Calculated properties

aqueous-phase [Cu(HO2)(H2O2)(O2)(H2O)], square planar, triplet, ligand bound by 2 O and 1 OH, protonated at O ×2 and coordinated O; ligand, in any protonation state: peroxide; ωB97M-V/SMD//B3LYP-D4 with no outer waters (remark: a ligand is largely a radical, so the oxidation state is only formal); WBI(Cu–O_ligand): 0.31; Wiberg bond order from Cu to the ligand's OH: 0.13; WBI(Cu–OH₂): 0.16